First-principles data

| compound | space group | system | functional | near-Fermi-level density of states (DOS, window half-width ≈ 0.4 eV) [states/eV per atom] | net μ_spin per cell [Bohr magnetons] | largest atomic spin magnetic moment [Bohr magnetons] |
|---|---|---|---|---|---|---|
| Mo1 S2 Te2 Ti1 | P-6m2 | In(Mo), 1 in 4 | GGA-PBEsol | 0.560 | 0.000 | 0.000 |